Calculated properties

We ran DD-r²SCAN on La on Hf's site next to Ta on Hf's site in HfO2 (Pca21) (in its lowest form at each charge) (remark: the supercell may bias an open shell's anisotropy; not checked against measurements) and found that its lowest principal value of the force dipole tensor at defect charge q = -3, Fermi level at the top of the valence band (positive when it dilates the crystal) is 16.7 eV, its intermediate principal value of the elastic dipole tensor (positive = expansive) for charge state -3, Fermi level at the VBM is 21.8 eV and its P1 in the -3 charge state for EF = Ev (elastic dipole principal values ordered P1 ≥ P2 ≥ P3, positive for dilatation of the crystal) is 41.1 eV.
When the N–vacancy complex (N_O–Vac_O) in wurtzite beryllium oxide (in the energetically most favorable arrangement on its migration route) is calculated with r²SCAN (remark: a rival form or path lies close; not checked against measurements), the lowest principal value of the force dipole tensor at defect charge q = -1, Fermi level at the top of the valence band (positive when it dilates the crystal) is -3.2 eV, the intermediate principal value of the elastic dipole tensor (positive = expansive) for charge state -1, Fermi level at the VBM is 3.7 eV and the P1 in the -1 charge state for EF = Ev (elastic dipole principal values ordered P1 ≥ P2 ≥ P3, positive for dilatation of the crystal) is 4.4 eV.
We ran HSE06 on the C–Cl complex (C_Si–Cl_C) in 4H-silicon carbide (ground-state structure at each charge state q) (remark: not checked against measurements) and found that its lowest principal value of the force dipole tensor at defect charge q = +1, Fermi level at the top of the valence band (positive when it dilates the crystal) is -6.8 eV, its intermediate principal value of the elastic dipole tensor (positive = expansive) for charge state +1, Fermi level at the VBM is -1.6 eV and its P1 in the +1 charge state for EF = Ev (elastic dipole principal values ordered P1 ≥ P2 ≥ P3, positive for dilatation of the crystal) is 14.1 eV.
We ran r²SCAN on the Ti–Zn complex (Ti_Al–Zn_Al) in 2H-aluminum nitride (ground-state structure at each charge state q) (remark: not checked against measurements) and found that its lowest principal value of the force dipole tensor at defect charge q = +1, Fermi level at the top of the valence band (positive when it dilates the crystal) is 7.1 eV, its intermediate principal value of the elastic dipole tensor (positive = expansive) for charge state +1, Fermi level at the VBM is 8.3 eV and its P1 in the +1 charge state for EF = Ev (elastic dipole principal values ordered P1 ≥ P2 ≥ P3, positive for dilatation of the crystal) is 8.9 eV.
When the Al–Te complex (Al_Si–Te_Si) in silicon-I (ground-state structure at each charge state q) is calculated with r²SCAN, the minimum principal component of the elastic dipole tensor for q = 0 (positive = expansive) is 6.2 eV, the second-largest principal component of the elastic dipole tensor for charge state 0 (positive if the defect expands the lattice) is 11.6 eV and the maximum eigenvalue of the elastic dipole tensor Pij for q = 0 (positive = expansive) is 11.6 eV.
We ran DD-r²SCAN on the Ga–Ga complex (Ga_Mg–Ga_Mg) in MgO (magnesium oxide) (Fm-3m) (ground-state structure at each charge state q) (remark: the pair may not be bound; not checked against measurements) and found that its lowest principal value of the force dipole tensor at defect charge q = +2, Fermi level at the top of the valence band (positive when it dilates the crystal) is -0.5 eV, its intermediate principal value of the elastic dipole tensor (positive = expansive) for charge state +2, Fermi level at the VBM is -0.3 eV and its P1 in the +2 charge state for EF = Ev (elastic dipole principal values ordered P1 ≥ P2 ≥ P3, positive for dilatation of the crystal) is 0.5 eV.
We ran HSE06 on the C–vacancy complex (C_Al–Vac_Al) in α-aluminum oxide (R-3c) (ground-state structure at each charge state q) (remark: not checked against measurements) and found that its lowest principal value of the force dipole tensor at defect charge q = -2, Fermi level at the top of the valence band (positive when it dilates the crystal) is 9.1 eV, its intermediate principal value of the elastic dipole tensor (positive = expansive) for charge state -2, Fermi level at the VBM is 11.1 eV and its P1 in the -2 charge state for EF = Ev (elastic dipole principal values ordered P1 ≥ P2 ≥ P3, positive for dilatation of the crystal) is 11.1 eV.
When Mg on Ga's site next to Si on Ga's site in wurtzite GaN (P63mc) (in its lowest form at each charge) is calculated with DD-r²SCAN (remark: not checked against measurements), the minimum principal component of the elastic dipole tensor for q = 0 (positive = expansive) is -4.6 eV, the second-largest principal component of the elastic dipole tensor for charge state 0 (positive if the defect expands the lattice) is -3.6 eV and the maximum eigenvalue of the elastic dipole tensor Pij for q = 0 (positive = expansive) is -1.9 eV.
We ran DD-r²SCAN on Te on As's site next to a vacancy of Ga in zinc-blende GaAs (F-43m) (in its lowest form at each charge) and found that its lowest principal value of the force dipole tensor at defect charge q = -2, Fermi level at the top of the valence band (positive when it dilates the crystal) is -3.2 eV, its intermediate principal value of the elastic dipole tensor (positive = expansive) for charge state -2, Fermi level at the VBM is -1.4 eV and its P1 in the -2 charge state for EF = Ev (elastic dipole principal values ordered P1 ≥ P2 ≥ P3, positive for dilatation of the crystal) is -1.4 eV.
When the F–Fe complex (F_O–Fe_Ga) in monoclinic gallium(III) oxide (ground-state structure at each charge state q) is calculated with r²SCAN (remark: the pair may not be bound; the supercell may bias an open shell's anisotropy; not checked against measurements), the lowest principal value of the force dipole tensor at defect charge q = +2, Fermi level at the top of the valence band (positive when it dilates the crystal) is -2.9 eV, the intermediate principal value of the elastic dipole tensor (positive = expansive) for charge state +2, Fermi level at the VBM is 0.7 eV and the P1 in the +2 charge state for EF = Ev (elastic dipole principal values ordered P1 ≥ P2 ≥ P3, positive for dilatation of the crystal) is 6.0 eV.
When substitutional Hg on the Ga site in CuAu-I ordered In0.5Ga0.5As (atomically ordered alloy, global-minimum geometry for each charge state q) is calculated with r²SCAN (remark: not checked against measurements), the lowest principal value of the force dipole tensor at defect charge q = -1, Fermi level at the top of the valence band (positive when it dilates the crystal) is 3.6 eV, the intermediate principal value of the elastic dipole tensor (positive = expansive) for charge state -1, Fermi level at the VBM is 3.6 eV and the P1 in the -1 charge state for EF = Ev (elastic dipole principal values ordered P1 ≥ P2 ≥ P3, positive for dilatation of the crystal) is 5.2 eV.
When N on P's site next to a vacancy of P in zinc-blende InP (F-43m) (in its lowest form at each charge) is calculated with r²SCAN, the lowest principal value of the force dipole tensor at defect charge q = +3, Fermi level at the top of the valence band (positive when it dilates the crystal) is -0.3 eV, the intermediate principal value of the elastic dipole tensor (positive = expansive) for charge state +3, Fermi level at the VBM is 0.4 eV and the P1 in the +3 charge state for EF = Ev (elastic dipole principal values ordered P1 ≥ P2 ≥ P3, positive for dilatation of the crystal) is 4.2 eV.